First-principles data

With r2SCAN, we obtain for trigonal Zr₈Sn₂C₃N₃ [P-3m1] a real part of the dielectric function at 633 nm of -3.1 and an imaginary permittivity ε″ at 633 nm of 23. With r2SCAN, we obtain for tetragonal KPtSn₃ [I4mm] a real part of the dielectric function at 633 nm of -6.0 and an imaginary permittivity ε″ at 633 nm of 13. With r2SCAN, we obtain for monoclinic Cu₃Au₄Al₂ [C2/m] a real part of the dielectric function at 633 nm of -14 and an imaginary permittivity ε″ at 633 nm of 11. With r2SCAN, we obtain for orthorhombic Sc₂AuZn₃ [Pmm2] a real part of the dielectric function at 633 nm of -6.2 and an imaginary permittivity ε″ at 633 nm of 14.